{"compound": "monoclinic zirconia", "system": "Ir(Zr), charge +2, spin 3/2, about C1 symmetry, nucleus: Zr with 7 O at 2.03 to 2.42 Å, 3.4 Å from the atom with the most spin", "method": "DD-PBE0 on HSE06 geometries", "remark": "not checked against measurements", "⁹¹Zr nuclear quadrupole coupling constant (NQCC) [MHz]": -33.5}